Simulation summary

- sulfur (S) (space group Cmcm): HSE06+D3 threshold energy for strong absorption (10 per micrometer) 2.487 eV, optical reflectance for 589 nm light 25.96 %, real refractive index (589 nm) 3.074, absorption index k at 589 nm 0.098, real refractive index (193 nm) 1.379, absorption index k at 193 nm 0.198 [experimental value: S (amorphous): refractive index = 2.02 (at 589 nm)]